Simulation summary

Calculations on Y2CoRu3 [R-3m, No. 166] with r²SCAN yield a ΔE_f of -0.3 eV per atom. With vdW-DF-cx, we obtain for SbAsP2Se6 [P1] (no spin) a ΔE_f of -0.1 eV per atom.